We ran r2SCAN on Zr3Fe2Zn3 in P-62m and found that its elastic tensor component C11 is 168 GPa, its elastic tensor component C12 is 63.9 GPa, its elastic tensor component C13 is 88.5 GPa, its elastic tensor component C33 is 141 GPa and its elastic tensor component C44 is 63.7 GPa.
When ScHfPTe in R3m is calculated with r2SCAN, the elastic tensor component C11 is 160 GPa, the elastic tensor component C12 is 52.6 GPa, the elastic tensor component C13 is 64.7 GPa, the elastic tensor component C33 is 177 GPa, the elastic tensor component C44 is 66.1 GPa and the elastic tensor component C14 is -13.8 GPa.
When Sc3TiCo4 in P4/mmm is calculated with r2SCAN, the elastic tensor component C11 is 221 GPa, the elastic tensor component C12 is 59.1 GPa, the elastic tensor component C13 is 61.6 GPa, the elastic tensor component C33 is 216 GPa, the elastic tensor component C44 is 68.5 GPa and the elastic tensor component C66 is 67.7 GPa.
When Sr3LaBi3 in P213 is calculated with r2SCAN+rVV10, the elastic tensor component C11 is 79.5 GPa, the elastic tensor component C12 is 16.5 GPa and the elastic tensor component C44 is 19.3 GPa.
When Hf4ZrN4 in I4/m is calculated with r2SCAN, the elastic tensor component C11 is 410 GPa, the elastic tensor component C12 is 123 GPa, the elastic tensor component C13 is 165 GPa, the elastic tensor component C33 is 423 GPa, the elastic tensor component C44 is 118 GPa and the elastic tensor component C66 is 144 GPa.
We ran r2SCAN on PtCuAgIn in F-43m and found that its elastic tensor component C11 is 143 GPa, its elastic tensor component C12 is 145 GPa and its elastic tensor component C44 is 61.8 GPa.
When PdCuAuZn in F-43m is calculated with r2SCAN (remark: elastically unstable), the elastic tensor component C11 is 147 GPa, the elastic tensor component C12 is 165 GPa and the elastic tensor component C44 is 79.7 GPa.
We ran r2SCAN on sodium hexafluoroarsenate (NaAsF6) in Fm-3m and found that its elastic tensor component C11 is 66.4 GPa, its elastic tensor component C12 is 5.4 GPa and its elastic tensor component C44 is 4.3 GPa.
When Na2ZnSi3O8 in P2_1 is calculated with r2SCAN, the elastic tensor component C44 is 26.0 GPa, the elastic tensor component C55 is 33.6 GPa, the elastic tensor component C66 is 51.5 GPa, the elastic tensor component C15 is -7.9 GPa, the elastic tensor component C25 is -3.0 GPa and the elastic tensor component C35 is -5.3 GPa.
When YNi3Zn2 in Cmmm is calculated with r2SCAN, the elastic tensor component C44 is 69.4 GPa, the elastic tensor component C55 is 52.7 GPa and the elastic tensor component C66 is 62.6 GPa.
We ran r2SCAN+rVV10 on C14H18Br2N2Pd in P-1 and found that its elastic tensor component C24 is 4.9 GPa, its elastic tensor component C25 is -0.9 GPa, its elastic tensor component C26 is -5.6 GPa, its elastic tensor component C34 is 3.0 GPa, its elastic tensor component C35 is 1.9 GPa and its elastic tensor component C36 is -0.5 GPa.
We ran r2SCAN+rVV10 on Sn4SeS3 in Pm and found that its elastic tensor component C11 is 36.3 GPa, its elastic tensor component C12 is 33.5 GPa, its elastic tensor component C13 is 18.6 GPa, its elastic tensor component C22 is 82.4 GPa, its elastic tensor component C23 is 15.5 GPa and its elastic tensor component C33 is 53.7 GPa.